Computed values

At the r2SCAN+rVV10 level, rhenium oxytetrafluoride (C2/c, No. 15) shows an avg. Bader charge (Re) of 3.04 e, an avg. Bader charge (O) of -0.62 e and an avg. Bader charge (F) of -0.60 e. At the r2SCAN+U level, thallium indium neptunium iodide (TlIn2NpI6) (R3, No. 146) shows an avg. Bader charge (Tl) of 0.64 e, an avg. Bader charge (In) of 0.67 e, an avg. Bader charge (Np) of 1.84 e and an avg. Bader charge (I) of -0.64 e. According to r2SCAN+rVV10, GeVTe3 (R-3) has an avg. Bader charge (Ge) of 0.31 e, an avg. Bader charge (V) of 1.19 e and an avg. Bader charge (Te) of -0.50 e. At the r²SCAN level, Sr2Pt3AuSn4 (P-4m2) shows an avg. Bader charge (Sr) of 1.45 e, an avg. Bader charge (Pt) of -1.33 e, an avg. Bader charge (Au) of -0.87 e and an avg. Bader charge (Sn) of 0.49 e. According to r2SCAN+rVV10, C20H12AgN3O3 (P-1, No. 2) has an avg. Bader charge (Ag) of 0.65 e, an avg. Bader charge (C) of 0.09 e, an avg. Bader charge (O) of -0.58 e, an avg. Bader charge (N) of -0.58 e and an avg. Bader charge (H) of 0.09 e. At the r²SCAN level, TiNiRhIn (F-43m) shows an avg. Bader charge (Ti) of 1.45 e, an avg. Bader charge (Ni) of -0.50 e, an avg. Bader charge (Rh) of -1.26 e and an avg. Bader charge (In) of 0.31 e. At the r2SCAN+U level, barium titanium oxide (Ba3Ti3O8) (P-1, No. 2) shows an avg. Bader charge (Ba) of 1.52 e, an avg. Bader charge (Ti) of 2.07 e and an avg. Bader charge (O) of -1.35 e. At the r2SCAN+U+rVV10 level, actinium manganese iodide (AcMn2I8) (C2/m, No. 12) shows an avg. Bader charge (Mn) of 1.15 e, an avg. Bader charge (Ac) of 2.05 e and an avg. Bader charge (I) of -0.54 e. According to r²SCAN, Ba3TeO4Cl2 (Amm2, No. 38) has an avg. Bader charge (Ba) of 1.58 e, an avg. Bader charge (Te) of 2.24 e, an avg. Bader charge (Cl) of -0.84 e and an avg. Bader charge (O) of -1.33 e. At the r²SCAN level, intermetallic AgGa6Al5 (C2/m, No. 12) shows an avg. Bader charge (Ag) of -0.32 e, an avg. Bader charge (Ga) of -0.75 e and an avg. Bader charge (Al) of 0.97 e. At the r²SCAN level, strontium zinc fluoride (SrZnF4) (I41/a, No. 88) shows an avg. Bader charge (Sr) of 1.73 e, an avg. Bader charge (Zn) of 1.49 e and an avg. Bader charge (F) of -0.81 e. According to r²SCAN, Pd3Au2Bi (Cmmm) has an avg. Bader charge (Pd) of -0.09 e, an avg. Bader charge (Au) of -0.23 e and an avg. Bader charge (Bi) of 0.72 e.